Computed values

DFT-PBEsol run on AuAlSeTe in No. 160 finished: calculated electronic band gap = 0.00 eV
DFT-PBE run on ordered Nb0.5Ta0.5 in No. 123 (remark: without LO-TO splitting) finished: maximum zone-center phonon frequency (no LO-TO splitting) = 182 cm-1